DFT results

layered NiLiO₂ (space group R3̄m), +3.6% biaxial strain in the (0001) plane by PBEsol -> volume 9 Å³/atom
VTi₃HfN₅ (space group Cm), +2% biaxial strain in the (100) plane, other dimensions held by r²SCAN -> mean distance to the nearest neighbour 2.087 Å, shortest distance from Hf to its first shell of neighbours 2.141 Å, longest distance from Hf to its first shell of neighbours 2.236 Å
GaAl₃As₃Bi (space group R3m) by r²SCAN -> computed band gap 0.0 eV
CdF₂, two-dimensional structure, +3.2% uniaxial strain along a shortest lattice vector, other dimensions held by PBE -> mean electron effective mass 0.55 m_e